{"formula": "orthorhombic Th₂RuB₁₀", "sg": "Pbam, no. 55", "xc": "r²SCAN", "ΔEf [eV/atom]": -0.64}